Computed values

[PBEsol] rhombohedral Fe₂O₃ [R3̄c]: average DOS within approximately ±0.4 eV of the Fermi level = 0.743 states/eV per atom, spin polarization ratio near the Fermi energy = -78.66 %, highest spin moment of any atom = 0.893 μB [observed: ordered moment = 4.9 μB (hematite, for Fe, bulk)]
[r2SCAN] trigonal CaH₂O₂ [P3̄m1], neutral O vacancy defect (Vac_O), 45-atom supercell: average nearest-neighbor outward relaxation at the defect site = -0.950 Å, maximum displacement of a host atom from its unrelaxed position = 0.950 Å
[r2SCAN] tetragonal AgIn₅S₄Se₄ [P4̄2m], neutral In vacancy defect (Vac_In) (next to 4 S), 28-atom supercell (remark: doubtful): total magnetic moment per cell = 0.333 μB, highest spin moment of any atom = 0.146 μB
[PBEsol] tetragonal Y₂Sb [I4/mmm], (1 0 0) slab, 4.4 Å thin film: surface energy γ = 1.08 J/m²